crystal & space group & case & functional & cell parameter a [Å] & cell parameter along the c axis [Å] & ⟨d⟩ from the doped site to its 4 NNs [Å] & relative change in volume per atom [%] \\
\hline
GdVO4 & I41/amd & Ag substituting for V, 1 in 6 & DFT (PBEsol) & 7.184 & 6.365 & 1.924 & 1.075 \\